{"formula": "ZnPt2RhMg2Y3", "sg": "#38", "xc": "r2SCAN", "electric field gradient Vzz at Pt [×10²¹ V/m²]": 18.6, "Pt-site field-gradient asymmetry parameter": 0.54}
{"formula": "Ga4Ir2RuCa", "sg": "#166", "case": "Ir-193 Mossbauer data", "xc": "r2SCAN", "nuclear quadrupole splitting of Ir [mm/s]": -0.26, "electric field gradient Vzz at Ir [×10²¹ V/m²]": -1.69, "Ir-site field-gradient asymmetry parameter": 0.00}
{"formula": "UCa2S4", "sg": "#55", "xc": "r2SCAN", "computed E_gap with SO coupling [eV]": 0.42}
{"formula": "amorphous Sc0.8Ta0.2O1.7/GaN", "xc": "r2SCAN", "remark": "a learned potential made the glass", "ρ (insulator) [g/cc]": 4.777, "electronic dielectric constant of the gate insulator": 4.193}
{"formula": "CuS2O7", "sg": "#2", "case": "at 300 kelvin", "xc": "r2SCAN", "phonon thermal conductivity in the a direction inside one 100 nm grain [W/(m·K)]": 1.6, "single-grain lattice thermal conductivity κl (b axis, 100 nm grain) [W/(m·K)]": 1.6, "phonon thermal conductivity in the c direction inside one 100 nm grain [W/(m·K)]": 1.8}
{"formula": "Sn2AuPd2", "sg": "#164", "xc": "r2SCAN", "electric field gradient Vzz at Au [×10²¹ V/m²]": 20.5, "Au-site field-gradient asymmetry parameter": 0.00}
{"formula": "RhMgAgF6", "sg": "#163", "case": "holes", "xc": "r2SCAN + SOC", "remark": "The holes are so heavy that they may hop rather than move in bands, which the calculation assumes", "maximum power factor per unit relaxation time (PF/τ) at room temperature [×10¹⁰ W/(m K² s)]": 13}
{"formula": "V2Ag2O7", "sg": "#15", "xc": "r2SCAN shifted to the HSE06 gap", "linear absorption coefficient (direct transitions, 589 nm) [per μm]": 42}
{"formula": "SnRh2BaSb", "sg": "#129", "xc": "r2SCAN + SOC", "orbital moment of Sb for c-axis magnetisation [μB]": 0.003, "orbital magnetic moment of antimony with spins along the a axis [μB]": 0.002}
{"formula": "ordered Cd0.5Zn0.5O", "sg": "#33", "xc": "GW (G₀W₀@r2SCAN)", "computed band gap Eg [eV]": 1.77}
{"formula": "Sn3GaIr4Y2", "sg": "#115", "xc": "r2SCAN", "Pugh ratio (K/G)": 10.6, "sound velocity vT (shear mode) [km/s]": 1.11, "average elastic wave velocity vm [km/s]": 1.27, "ΘD [K]": 138}
{"formula": "Ba3CaIr2O9", "sg": "C2/c", "xc": "r2SCAN", "electric field gradient Vzz at Ir [×10²¹ V/m²]": 21.0, "Ir-site field-gradient asymmetry parameter": 0.03}
{"formula": "IrFe3Sc2", "sg": "#194", "case": "Ir-193 Mossbauer data", "xc": "r2SCAN", "nuclear quadrupole splitting of Ir [mm/s]": -3.00, "electric field gradient Vzz at Ir [×10²¹ V/m²]": -19.5, "Ir-site field-gradient asymmetry parameter": 0.00}
{"formula": "InZnYCa", "sg": "#99", "xc": "r2SCAN", "T_Curie [K]": 51}
{"formula": "Zn2Au2Sc", "sg": "#139", "xc": "r2SCAN", "absolute value of the nuclear quadrupole coupling constant of gold [MHz]": 377, "max. NQR freq. (Au) [MHz]": 188}
{"formula": "Mg6GeO8", "sg": "Fm-3m", "case": "Mg on Ge's site, in the growth that favours it most", "xc": "r2SCAN with HSE06 band edges", "remark": "further charges may be stable", "E_form at the VBM (q = -1) [eV]": 5.24, "E_form at the VBM (q = -2) [eV]": 8.00}